First-principles data

We ran DFT (r2SCAN) on Y₂RhPtSi₄ in Amm2 and found that its theoretical electronic band gap E_g with SOC included is 0.00 eV.

We ran DFT (r2SCAN) on VNi3Ir in Cm and found that its theoretical electronic band gap E_g with SOC included is 0.00 eV.

When NiRhSn₂ in Pmc2₁ is calculated with DFT (r2SCAN), the theoretical electronic band gap E_g with SOC included is 0.00 eV.

When Y2Pd5Pt in Pbam is calculated with DFT (r2SCAN), the theoretical electronic band gap E_g with SOC included is 0.00 eV.

When Ti2TaW in Imma is calculated with DFT (r2SCAN), the theoretical electronic band gap E_g with SOC included is 0.00 eV.

We ran DFT (r2SCAN) on ScZrPt4Si2 in Amm2 and found that its theoretical electronic band gap E_g with SOC included is 0.00 eV.

When YRhBi₂ in I4/mmm is calculated with r2SCAN+rVV10, the theoretical electronic band gap E_g with SOC included is 0.00 eV.

We ran DFT (r2SCAN) on Mg2PtSi2 in C2/m and found that its theoretical electronic band gap E_g with SOC included is 0.00 eV.

We ran DFT (r2SCAN) on IrPdSi in Pnma and found that its theoretical electronic band gap E_g with SOC included is 0.00 eV.

We ran hybrid DFT (HSE06) on BaHgSbF in P4/nmm and found that its theoretical electronic band gap E_g with SOC included is 0.00 eV.

When YPt4Zn2Al in R-3m is calculated with DFT (r2SCAN), the theoretical electronic band gap E_g with SOC included is 0.00 eV.

When ordered Hf₀.₇₅Ti₀.₂₅ in Imm2 is calculated with DFT (r2SCAN), the theoretical electronic band gap E_g with SOC included is 0.00 eV.

When Hf₆NbAl₅ in Cmmm is calculated with DFT (r2SCAN), the theoretical electronic band gap E_g with SOC included is 0.00 eV.

When Ni₂AuSn₂Sb₂ in R3̄m is calculated with DFT (r2SCAN), the theoretical electronic band gap E_g with SOC included is 0.00 eV.

When La₂NiHfS₅ in Cmc2₁ is calculated with DFT (r2SCAN), the theoretical electronic band gap E_g with SOC included is 0.00 eV.

We ran DFT (r2SCAN) on Rb2AlU3O12 in R-3m and found that its theoretical electronic band gap E_g with SOC included is 0.00 eV.

When Y₂Ta₄Co₃C₃ in C2/c is calculated with DFT (r2SCAN), the theoretical electronic band gap E_g with SOC included is 0.00 eV.

We ran hybrid DFT (HSE06) on Y3SnN2 in P63/mmc and found that its theoretical electronic band gap E_g with SOC included is 0.00 eV.

We ran DFT (r2SCAN) on Y₃Rh₂Ir₇ in R3̄m and found that its theoretical electronic band gap E_g with SOC included is 0.00 eV.

We ran DFT (r2SCAN) on Mn₂Pd₉Au in P4/mmm and found that its theoretical electronic band gap E_g with SOC included is 0.00 eV.

We ran DFT (r2SCAN) on SrMgAg4Sn2 in R-3m and found that its theoretical electronic band gap E_g with SOC included is 0.00 eV.

When EuIrSi₃ in I4mm is calculated with DFT (r2SCAN), the theoretical electronic band gap E_g with SOC included is 0.00 eV.

When GaBi in Cmcm is calculated with r2SCAN+rVV10, the theoretical electronic band gap E_g with SOC included is 0.00 eV.

We ran hybrid DFT (HSE06) on LiAcCu₂Sb₂ in P3̄m1 and found that its theoretical electronic band gap E_g with SOC included is 0.00 eV.